Calculated properties

crystal	symmetry	method	net moment [μB/atom]
Cu2GeO3	P63/m	DFT (r2SCAN)	0.00
cubic perovskite MgRbF3	-	DFT (r2SCAN)	0.00
Al4Si33C36	P1	r2SCANh	0.00
AlAuPt2	Pmma, #51	DFT (r2SCAN)	0.00
Ta2B	P-3m1	DFT (r2SCAN)	0.00
InSeBr	R3m	HSE06+D3	0.00
Mn6Sn2C	Fm-3m	DFT (r2SCAN)	0.00
RhCu6La7O21	R-3, #148	DFT (r2SCAN)	0.06